First-principles data

Within PW91, Ga4Al2P3Sb3 in P-4m2 (-2.4% uniaxial strain along [110]) (remark: doubtful: the gap is so narrow that the bands may be inverted) is found to have an effective mass of electrons of 0.05 m₀.
NaZnHCl2 in Pmmm (at 15 GPa) was studied in DFT (PBE), where its effective mass of electrons equals 0.70 m₀.